Computed values

| Compound | Symmetry | Case | Method | Calculated band-gap energy [eV] |
|---|---|---|---|---|
| Ga3AlPSb3 | Amm2, No. 38 | in the unit cell of Ga3AlPAs3 | HISS | 0.89 |